Calculated properties

Q: What does PET-MAD-S 1.6 (machine-learned potential) give for Ag₅CuSn₂ [#25]?
A: The G_Hill is 21.83 GPa and the E_Hill is 60.22 GPa.

Q: What does TPSS give for Li₂CaSi [#221] (remark: doubtful: it includes the strain energy of another functional's geometry)?
A: The E − E(Fm3̄m ordering) is 264.9 meV per atom.